Computed values

r2SCAN predicts that orthorhombic HfZr₂Zn [Cmcm, No. 63] has a ΔEf of -0.09 eV per atom.